formula & space group & theory & remark & formation energy [eV/atom] & measured \\
\hline
magnesium aluminum oxide Mg$_3$Al$_2$O$_6$ & R3m & LDA & doubtful: it includes the strain energy of another functional's geometry & -2.9 & - \\
InGa3P2As2 & R3m & LDA & - & -0.3 & - \\
Ti-Zn-Pd compound Ti$_4$ZnPd & Cmmm & OFR2 & - & -0.3 & - \\
Ga4AlP3Sb2 & R3m & LDA & - & -0.3 & - \\
strontium manganese lead telluride Sr$_2$MnPbTe$_4$ & P2/m & r2SCAN & - & -1.2 & - \\
tin gold iodide Sn$_2$AuI$_7$ & P$\bar{1}$ & r2SCAN & - & -0.5 & - \\
In$_4$AlN$_4$Sb & R3m & LAK & doubtful: it includes the strain energy of another functional's geometry & -0.1 & - \\
Mg$_4$SSe$_3$ & Cm & PBEsol & - & -1.3 & - \\
thallium lithium magnesium oxide TlLiMg$_3$O$_4$ & Cm & SevenNet-0+D3(BJ) (machine-learned potential) & - & -2.2 & - \\
Hf2TaNbC4 & P2/m & OFR2 & - & -1.0 & - \\
Pb$_4$SnS$_4$Se & R$\bar{3}$m & vdW-DF-cx & - & -0.6 & - \\
Ir-Cu-Al compound IrCu$_2$Al & F$\bar{4}$3m & MS-PBEl & - & -0.3 & - \\
Pd-Mg-In compound Pd$_3$Mg$_2$In & P$\bar{3}$m1 & r2SCAN & - & -0.7 & - \\
zinc scandium oxide ZnSc$_2$O & R3m & LDA & doubtful: it includes the strain energy of another functional's geometry & -1.8 & - \\
Sn$_2$GeSi & Pmm2 & LDA & - & 0.1 & - \\
Zr-Sc-Au compound ZrSc$_3$Au$_4$ & I4mm & r2SCAN & - & -0.6 & - \\
Cu-Ga-Al compound CuGaAl & F$\bar{4}$3m & rVV10 & - & -0.1 & - \\
Au-Cu compound Au$_4$Cu & I4/mmm & r2SCAN+D4+SOC & - & 0.0 & - \\
In$_2$Al$_5$As$_4$P$_3$ & R3m & PET-MAD-S 1.6 (machine-learned potential) & - & -0.5 & - \\
Ta$_3$CN$_2$ & Amm2 & HSE06 & doubtful: it includes the strain energy of another functional's geometry & -1.0 & - \\
strontium zirconate (SrZrO$_3$) & P6$_3$/mmc & optB86b-vdW & doubtful: it includes the strain energy of another functional's geometry & -3.4 & SrZrO3 (Pnma): formation enthalpy = -422.6 kcal/mol (298 K) \\
Be3ZnCd2S4Se2 & P1 & HSE06 & - & -0.9 & - \\
magnesium scandium nitride MgSc$_2$N & P6$_3$/mmc & PBEsol & - & -1.0 & - \\
Ba-Cu-Al compound BaCu$_2$Al & P6$_3$/mmc & r2SCAN & - & -0.2 & - \\